Calculated properties

N2O adsorbed on Ru(0001) precovered with 9.8 O per nm² (1.02 nm² cell) was studied in rev-vdW-DF2 (remark: this method missed its lab check on clean surfaces; an adsorbed state may be short-lived), where its change in E$_{ads}$ with respect to the pristine surface (positive = less strongly bound) equals 0.53 eV.